DFT results

| Formula | Case | Functional | Remark | Migration barrier of the pair of substitutional Ag and a vacancy on Cu sites (along [-101]) [eV] | Migration barrier of the pair of substitutional Ag and a vacancy on Cu sites (along [1-21]) [eV] |
|---|---|---|---|---|---|
| Ag transport along the coincidence interface of Cu(111) with β-Si3N4(0001) | domain-matched at 9:1 surface unit cells, 0° twist, Si3N4 carrying strains of -0.3% and -0.3% | RPBE | the same calculation in r2SCAN missed its lab check; an idealized interface | 1.01 | 1.01 |
| Ag diffusion along the coincidence interface of Cu(111) with Ta-terminated trigonal Ta2N(0001) | domain-matched at 13:9 surface unit cells, 13.9° twist, Ta2N carrying strains of -1.2% and -1.2% | r²SCAN | this method missed its lab check; an idealized interface | 1.44 | 1.44 |